Computed values

Cs2BiReO6 (space group Fm-3m) / r2SCAN / magnetic moment per atom 0.0 μB per atom
KGeTaO5 (space group C2/c) / r2SCAN / magnetic moment per atom 0.0 μB per atom
ScTeCl (space group Pmmn) / r²SCAN+rVV10 / magnetic moment per atom 0.0 μB per atom
orthorhombic perovskite potassium cadmium fluoride / r2SCAN / magnetic moment per atom 0.0 μB per atom
Ra2PdH4 (space group P-3m1) / r2SCAN / magnetic moment per atom 0.0 μB per atom
SrBi (space group P63/mmc) / PBE / magnetic moment per atom 0.0 μB per atom
YScS2 (space group I41/amd) / PBEsol / magnetic moment per atom 0.0 μB per atom
AuGaS3 (space group Pmma) / HSE06+D3 / magnetic moment per atom 0.0 μB per atom